First-principles data

1. Wulff-shaped particle of α-PbO2-type (Pbcn) GeO2, Δμw = -1.0 eV relative to an isolated H2O molecule at 0 K, surface and bulk energies only: PBEsol on r2SCAN+rVV10 geometries (remark: the same calculation in r2SCAN+rVV10 missed its lab check; rough under about 2 nm) equivalent sphere diameter below which it is more stable than the rutile (P42/mnm) phase (at that phase's density) 1.9 nm